Computed values

## amorphous Ge17Se50Te33
r²SCAN+rVV10 results
remark: a learned potential made the glass
harmonic phonon specific heat at 500 K: 0.261 J/g·K
harmonic phonon specific heat at 600 K: 0.262 J/g·K

## amorphous 28.1Al2O3-51.9SnO2-20In2O3 (mol%)
r²SCAN+rVV10 results
remark: a learned potential made the glass
harmonic phonon specific heat at 100 K: 0.168 J/g·K
harmonic phonon specific heat at 150 K: 0.260 J/g·K
harmonic phonon specific heat at 200 K: 0.336 J/g·K
harmonic phonon specific heat at 250 K: 0.395 J/g·K
harmonic phonon specific heat at 300 K: 0.440 J/g·K
harmonic phonon specific heat at 400 K: 0.498 J/g·K

## amorphous 45Al2O3-21.7B2O3-33.3SiO2 (mol%)
r²SCAN+rVV10 results
remark: a learned potential made the glass
harmonic phonon specific heat at 100 K: 0.262 J/g·K
harmonic phonon specific heat at 150 K: 0.428 J/g·K
harmonic phonon specific heat at 200 K: 0.573 J/g·K
harmonic phonon specific heat at 250 K: 0.695 J/g·K
harmonic phonon specific heat at 300 K: 0.797 J/g·K
harmonic phonon specific heat at 400 K: 0.948 J/g·K

## amorphous Sb33Ge7S50Se10
r²SCAN+rVV10 results
remark: a learned potential made the glass
harmonic phonon specific heat at 500 K: 0.350 J/g·K
harmonic phonon specific heat at 600 K: 0.353 J/g·K